{"formula": "reduced-density amorphous InGaZnO4 (ρ = 5.53 g cm⁻³)", "case": "In atom (bonded to 5 O and 1 H; to 6 O without the defect; 2.10 Å from the defect) at an O vacancy with one H 2.6 Å away (charge -1; as H on metal; the missing O was bonded to 2 In and 1 Zn; the metals nearest to the vacant site are In at 1.5 Å, In at 1.9 Å, Zn at 3.3 Å, Zn at 3.4 Å and Zn at 3.5 Å)", "xc": "HSE06 on r2SCAN geometries", "remark": "such values missed their lab check, which had only other elements; a learned potential made the glass; the structure isn't a minimum in HSE06; metals trap two of the electrons, and in HSE06 such forms are almost never as stable as charge +1", "¹¹⁵In nuclear quadrupole coupling constant (C_Q) [MHz]": 157}
{"formula": "BN", "sg": "F-43m", "case": "Be on B's site next to a vacancy of B, in its lowest form at each charge", "xc": "HSE06", "remark": "the spin is unsure; not checked against measurements", "lowest eigenvalue of the elastic dipole tensor in charge state 0 (positive for lattice expansion) [eV]": 6.7, "intermediate principal elastic dipole component, charge 0 (sign convention: positive = expansive) [eV]": 14.8, "highest principal component of the elastic dipole tensor, P_max (charge state 0, positive for expansion of the host) [eV]": 15.1}
{"formula": "commensurately strained Al0.25Ga0.75N on (0001) GaN", "case": "Ga atom (bonded to 1 H at 1.82 Å and 4 N at 1.97 to 2.03 Å; bonded to the added H; 1.6 Å into the GaN from the interface at the N face (000-1) of GaN) at interstitial H (charge -1; 2.3 Å into the GaN from the interface at the N face (000-1) of GaN) in a stack", "xc": "r2SCAN ΔSCF on HSE06 geometries", "remark": "atoms' shifts narrowly missed their lab check; one small model of the interface; the alloy is an ordered stand-in", "Ga 2p XPS peak shift towards higher binding energy from the mean peak position inside defect-free GaN [eV]": -0.73}
{"formula": "Hf/N-terminated HfN(100) with adsorbed HfF3", "xc": "detailed balance with unit sticking on r2SCAN+rVV10//rev-vdW-DF2", "remark": "the same calculation in rev-vdW-DF2 missed its lab check on binding energies", "log10 of the desorption rate constant in s⁻¹ at 200 °C": -25.9, "log10 of the desorption rate constant in s⁻¹ at 300 °C": -18.3, "log10 of the desorption rate constant in s⁻¹ at 400 °C": -13.0}
{"formula": "gas-phase proton-transfer reaction ScBr3 + PH3 → Sc(PH2)Br2 + HBr", "xc": "collision-limit rate theory on ωB97M-V//ωB97X-D3(BJ)", "remark": "this method missed its lab check on rates; no saddle was found, and the real rate may be far lower", "common logarithm of an upper bound on the second-order rate coefficient in cm³ molecule⁻¹ s⁻¹ at 100 °C in the infinite-pressure limit": -30.2, "common logarithm of an upper bound on the second-order rate coefficient in cm³ molecule⁻¹ s⁻¹ at 200 °C in the infinite-pressure limit": -25.5, "common logarithm of an upper bound on the second-order rate coefficient in cm³ molecule⁻¹ s⁻¹ at 300 °C in the infinite-pressure limit": -22.4, "common logarithm of an upper bound on the second-order rate coefficient in cm³ molecule⁻¹ s⁻¹ at 400 °C in the infinite-pressure limit": -20.2}
{"formula": "gas-phase ligand-exchange reaction TaI5 + SiH(CH3)3 → TaHI4 + SiI(CH3)3", "xc": "r2SCAN-D4//ωB97X-D3(BJ)", "remark": "not checked against measurements", "ΔHr(T = 298 K) [kJ mol⁻¹]": -3.6}
{"formula": "amorphous 1:4:1 indium-gallium-zinc oxide", "case": "Ga atom (neighbours O at 1.82, 1.84, 1.96, 2.07 and 2.26 Å; nearest metal Zn at 2.97 Å; 2.34 Å from the defect) at interstitial H (charge +1; as a hydroxyl; nearest metals Ga at 2.3 Å, Zn at 2.4 Å, Zn at 2.4 Å, Ga at 2.7 Å and Ga at 3.0 Å)", "xc": "LAK on r2SCAN geometries", "remark": "such values missed their lab check; a learned potential made the glass", "⁷¹Ga QCC (C_Q) [MHz]": -38.5, "quadrupole asymmetry parameter η": 0.09}
{"formula": "a-Ga-Zn-O (cation ratio Ga:Zn = 1:5)", "case": "O atom (neighbours Ga at 1.92 Å (which has 5 O), Zn at 1.95 Å (4 O), Zn at 2.02 Å (4 O), Zn at 2.15 Å (5 O)), undefected host, quenched structure no. 1, broadening width 1 eV, energies corrected to reproduce the experimental peak in ZnO", "xc": "r2SCAN with a full core hole", "remark": "not checked against measurements; a learned potential made the glass", "σ_peak (O K-edge absorption, 1st of 2 peaks) [Mb]": 1.54, "X-ray absorption cross-section σ at the 2nd of 2 O K-edge peaks [Mb]": 0.51}